HSE06 hybrid DFT predicts that an oxygen monovacancy next to aluminum-site germanium in alpha-Al₂O₃ (charge -2, spin 1/2, about C1 symmetry, nucleus: Ge with 2 O at 2.13 to 2.41 Å and 2 Al at 2.34 to 2.36 Å, part of the defect and with the most spin) (remark: the isotropic part lacks core polarization) has an isotropic ⁷³Ge hyperfine constant of -421 MHz and an anisotropic ⁷³Ge hyperfine coupling constant b (A∥ = a + 2b) of -27.5 MHz.

transition-state theory on ωB97M-V//r2SCAN+rVV10 gives the reaction O-H* + Ru(EtCp)2 → O-Ru(EtCp)* + EtCpH (Ru(EtCp)2 = bis(ethylcyclopentadienyl)ruthenium) at a full inhibitor layer of bis(dimethylamino)dimethylsilane (bound by SiMe2(NMe2)2 + H* → SiC4H12N* + C2H7N; 2.1 per nm²), less one molecule per cell, on amorphous SiO2 with 4.1 OH per nm² (1.45 nm² cell, gas at 10 Pa) (remark: not checked against measurements; one patch of a glass that a learned potential made; the reference layer relaxed to a lower form; the slab has a lower form; with estimated vibrations) an Arrhenius activation energy of the surface reaction starting from the adsorbed state at 250 °C of 2.44 eV, a lg(k/s⁻¹) for the reaction starting from the adsorbed state, 250 °C of -12.4, a log10 of the back-reaction rate constant in s⁻¹ at 250 °C of 6.1, a k_B T² d ln k_des/dT for the gaseous product at 250 °C of 1.38 eV, a 250 °C desorption rate constant of the gaseous product, as log10(k/s⁻¹) of 4.4 and a log10 of the reactive uptake coefficient at 250 °C of -22.7.

HSE06 on r2SCAN geometries gives a Ga atom (bonded to 4 O; 3.86 Å from the defect) at an O vacancy holding one H (charge -1; as H on metal; the missing O was bonded to 1 Ga and 2 Zn; nearest metals Ga at 1.8 Å, Zn at 2.1 Å, In at 2.5 Å, Zn at 3.0 Å and Zn at 3.4 Å) in amorphous InGaZnO4 (remark: such values missed their lab check; a learned potential made the glass; metals trap two of the electrons, and in HSE06 such forms are almost never as stable as charge +1; includes a lasting rearrangement of the glass; the sign means little, as η is near 1) a ⁷¹Ga quadrupolar coupling constant C_Q of -14.9 MHz.

rev-vdW-DF2//r2SCAN+rVV10 predicts that initially clean Ir(111) after adsorption of 3.9 H atoms per nm² (periodic surface cell, 0.76 nm² in area) (remark: r2SCAN+rVV10 missed its lab check on level shifts) has a Φ of 5.66 eV and a ΔWF vs. unmodified surface of -0.11 eV.

r2SCAN molecular dynamics predicts that one impact of a neutral 25 eV Ar atom on Mo(110), with half a layer of O in threefold hollows (2×1) (incident along the normal, on a line that passes 0.72 Å from O 1.1 Å above the top and 0.97 Å from Mo 0.1 Å below the top, slab at 0 K) (remark: not checked against measurements; one trajectory, not a mean) has a kinetic energy of the scattered Ar of 4.54 eV, a reflected Ar energy as a percentage of its incident energy of 18.2 %, an Ar reflection angle (from the surface normal) of 31 deg and a deflection angle of the reflected Ar from its incoming direction of 149 deg.

r2SCAN+rVV10 on rescaled rev-vdW-DF2 geometries predicts that Mo in place of one N atom 4.3 Å below the TiN(100) surface (Mo moves off-site on relaxation) (remark: the same calculation in rev-vdW-DF2 missed its lab check on pure metals) has a substitution energy (Mo taken from solid Mo, N returned to gaseous NH3 minus 3/2 H2) of 10.41 eV.

rev-vdW-DF2 predicts that the band of the antisymmetric Si-H stretch of SiH3 bonded to Sn (one mode per cell) at the reacting site after the step SiH4(g) → SiH3* + H* (at the two atoms of one dimer (bare Si and bare Sn)) on clean Si(001)-2×1 (2.4 nm² cell) (remark: the product may have lower forms) has a harmonic normal-mode frequency of 2160 cm-1.

PBE0-D3(BJ)//ωB97X-D3(BJ) predicts that the gas-phase dissociative ionization e⁻ + SeMe2 → SeMe + CH3⁺ + 2 e⁻ (remark: not checked against measurements) has a minimum energy thermochemically required for the reaction at 0 K of 12.59 eV.